Al-substituting Mn at the [001] symmetric tilt Σ5 (210) grain boundary in CsCl-type RuAl, Al substitutional site, 2.1 Å off the boundary plane, 1 solute/1.19 nm² by DFT (r2SCAN) (remark: not checked against measurements) => bulk-to-segregation-site energy difference for the solute, substitutional in bulk RuAl as reference (negative = exothermic segregation) 0.01 eV